1. Al4SiO8 (C2/m, no. 12), B-on-Si substitution (BSi): r²SCAN with HSE06 band edges emission linewidth at 300 K for electron capture by the 0 charge state 0.85 eV
2. Al2Ca3P4 (C2/c, no. 15), Al-on-P antisite (AlP), frac. coords [0.11, 0.33, 0.48], Wyckoff symbol 8f: r²SCAN with HSE06 band edges (remark: further charges may be stable) emission bandwidth at 300 K for hole capture by a center of charge -1 0.34 eV
3. MgBaO2 (P4/nmm, no. 129), vacancy on the O sublattice (VO), at (0.75, 0.25, 0), Wyckoff 2a: r²SCAN with HSE06 band edges (remark: further charges may be stable) emission bandwidth at 300 K for hole capture by a center of charge +1 0.65 eV
4. Mg5B3O9F (Pnma, no. 62), F-on-O antisite (FO), 8d site (0.01, 0.14, 0.81): r²SCAN with HSE06 band edges emission bandwidth at 300 K for hole capture by a center of charge -1 1.13 eV
5. Cd4TeSe3 (P-43m), interstitial Se: r²SCAN+rVV10 with HSE06 band edges emission linewidth at 300 K for electron capture by the +1 charge state 0.28 eV
6. SnBiSbO6 (P312, no. 149), Ni-on-Sn substitution (NiSn): r²SCAN with HSE06 band edges (remark: further charges may be stable) emission linewidth at 300 K for electron capture by the -1 charge state 0.65 eV
7. Cd3MgTe4 (I-42m, no. 121), Cd-on-Te antisite (CdTe): r²SCAN+rVV10 with HSE06 band edges (remark: further charges may be stable) emission bandwidth at 300 K for hole capture by a center of charge 0 0.39 eV
8. VZn2BiO6 (P-1, no. 2), Si-on-vanadium substitution (Si_{V}): r²SCAN with HSE06 band edges (remark: further charges may be stable) emission linewidth at 300 K for electron capture by the 0 charge state 0.54 eV